Calculated properties

LiCo₂Se₂ in No. 139 was studied in r2SCAN, where its net magnetization equals 0.0 μ_B/atom.
Within PBE, Na2BeGeO4 in Pc is found to have a net magnetization of 0.0 μ_B/atom.
Eu2Pt2Cd in Immm was studied in r2SCAN, where its net magnetization equals 2.8 μ_B/atom.
Within HSEsol, NaLuSe2 in R-3m is found to have a net magnetization of 0.0 μ_B/atom.